First-principles data

| Formula | Symmetry | System | Theory | Result |
|---|---|---|---|---|
| cubic discandium carbide (Sc2C) | Fd-3m, cubic | - | r²SCAN | formation energy per atom -0.6 eV per atom |
| monoclinic PtAu2 | C2/m, monoclinic | +2.4% uniaxial strain along [100] | HSE06 | N(E) within ~0.2 eV of E_F 0.338 states/eV per atom; axial stress under uniaxial loading (tensile positive) 1.364 GPa |